We ran r²SCAN on hexagonal RbSc3S4 in P6_3/mmc and found that its formation energy is -2.05 eV/atom.
We ran r²SCAN+rVV10 on orthorhombic Tl2TiO3 in Pnma and found that its B_0 is 34 GPa.
We ran r²SCAN on the orthorhombic SrZrO3(001) surface in Pnma (remark: with the NH3 split) and found that its adsorption energy E_ads of NH3 on a surface metal or metalloid cation is -1.13 eV.
We ran DD-r²SCANH on tetragonal Ca3Al2O6 in I4/mmm and found that its bandgap difference (lowest direct − fundamental, DD-r2SCANH) is 0.15 eV.